First-principles data

crystal	space group	method	result
In12GaSn3	P4/mmm	r2SCAN	nearest neighbours (In–Ga) 3.15 Å; nearest neighbours (In–In) 3.15 Å; nearest neighbours (In–Sn) 3.15 Å
cubic TaNb2Mo	F-43m	r2SCAN	nearest neighbours (Nb–Nb) 2.82 Å; nearest neighbours (Ta–Mo) 2.82 Å; nearest neighbours (Ta–Nb) 2.82 Å
monoclinic C15H12N2O3	P21	r²SCAN+rVV10	nearest neighbours (C–H) 1.08 Å; nearest neighbours (C–N) 1.15 Å; nearest neighbours (C–O) 1.21 Å; nearest neighbours (C–C) 1.34 Å
KUSe3S	P21/m	r²SCAN+rVV10	nearest neighbours (Se–S) 2.23 Å; nearest neighbours (U–Se) 2.61 Å; nearest neighbours (K–Se) 3.27 Å
tetragonal Y2Co3P4	P-4m2	r2SCAN	nearest neighbours (Co–P) 2.19 Å; nearest neighbours (Y–Co) 2.89 Å
tetragonal FeRu	P4/mmm	r2SCAN	nearest neighbours (Fe–Ru) 2.57 Å
tetragonal AgBeAsO4	I-4	r2SCAN	nearest neighbours (Be–O) 1.63 Å; nearest neighbours (As–O) 1.69 Å; nearest neighbours (Ag–O) 2.38 Å
tetragonal Ag2PO4	I4/mmm	r2SCAN	nearest neighbours (P–O) 1.54 Å; nearest neighbours (Ag–O) 2.24 Å